Calculated properties

Q: What does r2SCAN+rVV10 give for LaSTe (space group P4/nmm)?
A: The ħω_p is 5.31 eV, the vF,rms is 12.1 ×10⁵ m/s, the λ × ρ0 is 22.7 ×10⁻¹⁶ Ω m², the ħω_p,min is 1.28 eV, the maximum Drude plasma frequency is 6.44 eV and the ρ0λ along the best axis is 15.9 ×10⁻¹⁶ Ω m².